DFT results

IGZO (P2/m), Nᵢ center, Ga and Zn ordered in rows, charge +2, spin 1/2, about Cs symmetry, nucleus: Zn with 3 O at 1.94 to 1.96 Å, 2.99 Å from the atom with the most spin, mean of 2 alike / DD-PBE0 on HSE06 geometries (remark: the isotropic part lacks core polarization) / isotropic ⁶⁷Zn hyperfine coupling a 5.69 MHz / axial ⁶⁷Zn hyperfine coupling b (A∥ = a + 2b) 0.51 MHz
B4 zinc oxide, Pt_Zn center, charge +2, spin 1, about C3v symmetry, nucleus: Zn with 4 O at 1.92 to 2.07 Å, 3.04 Å from the atom with the most spin, mean of 3 alike / r2SCAN on HSE06 geometries (remark: the ground state is unsure; the isotropic part lacks core polarization) / isotropic ⁶⁷Zn hyperfine coupling a -2.85 MHz / axial ⁶⁷Zn hyperfine coupling b (A∥ = a + 2b) 0.06 MHz